compound, case, theory, remark, C_Q (e²qQ/h) of ¹⁷O [MHz], quadrupole asymmetry parameter η
low-density amorphous InGaZnO₄ (5.24 g/cm³), "O atom (bonded to 3 In and 1 Ga; 2.30 Å from the defect) at interstitial H (charge -1; as H on metal; nearest metals Ga at 1.6 Å, In at 2.7 Å, Ga at 2.7 Å, Ga at 2.9 Å and Zn at 2.9 Å)", r2SCAN, such values missed their lab check; a learned potential made the glass; usually not the lowest form at this charge, 4.24, 0.46